LiZr5Ga3 (R-3c) was studied in r²SCAN, where its volumetric mass density equals 6.41 g cm⁻³, its formation energy with respect to competing phases equals 68 meV per atom, its energy of cohesion equals 4.73 eV/atom and its D(EF) equals 0.45 per eV per atom.